DFT results

formula; space group; system; theory; remark; result
CdGeSi2O7; C2; -; revPBE; -; formation energy -1.86 eV/atom
B2NP; #8; biaxially strained by +0.75% in the (001) plane; PBEsol; -; "longest distance from B to its first shell of neighbours 1.938 Å; strain normal to the (001) plane -0.288 %"
MoTiN2; #123; pressurized to 2.5 GPa; PET-MAD-S 1.6 (machine-learned potential); -; volume 9.7 Å³/atom
PtPd2; #139; uniaxial strain ∥ [100]: +2%; SevenNet-0 (machine-learned potential); -; "energy relative to the unstrained cell 2.497 meV/atom; uniaxial stress, positive in tension 2.398 GPa"
ZrSi5N8; #82; -; PBE; doubtful: it includes the strain energy of another functional's geometry; formation energy -0.95 eV/atom
Sc3GaO6; R3; +3.6% uniaxial strain along [1-100], other dimensions held; LDA; -; "hole mass (harmonic mean over directions) 1.196 m_e; energy relative to the unstrained cell 13.83 meV/atom; uniaxial stress, positive in tension 11.56 GPa"
Ga6AlP3As4; #160; -; r2SCAN; -; electron effective mass 0.20 m_e
WHfSSe3; #156; -; LDA; -; calculated band gap 0.00 eV